DFT results

near-interface Ga dangling bond (3 × N back bonds) with OH added, SiO2 on polar GaN faces, 0.6 Å inside GaN from interface 1, SiO2/GaN on the (0001) Ga face
functional: TASK
remark: one site in one model; one charge is only metastable; a lower structure may be missing; the passivant also bonds to other atoms; the same calculation in HSE06 missed its lab check
thermodynamic charge transition level ε(+1/0) referenced to the GaN valence band maximum: -0.61 eV

a Ga vacancy with added H near the interface of Al2O3 on GaN(0001), 0.8 Å into the GaN from interface 1, the Ga face, (0001), of GaN against Al2O3
functional: HISS
remark: one site in one model; a metastable level in HSE06; a broken-symmetry spin state; the same calculation in HSE06 missed its lab check
thermodynamic charge transition level ε(0/-1) referenced to the GaN valence band maximum: 1.60 eV

an N vacancy near the interface of Si3N4 on the polar faces of GaN, 0.8 Å into the GaN from interface 2, the N face, (000-1), of GaN against Si3N4, at a site bonded to 3 Ga + 1 Si
functional: HSE06 hybrid DFT
remark: one site in one model; one charge is only metastable; not converged with the cell's size; this method missed its lab check
thermodynamic charge transition level ε(-2/-3) referenced to the GaN valence band maximum: 3.33 eV
(-2/-3) charge transition level below the CBM of GaN: -0.12 eV
(-2/-3) charge transition level above the VBM of amorphous Si3N4: 3.05 eV
E_c − E(-2/-3), amorphous Si3N4: 1.39 eV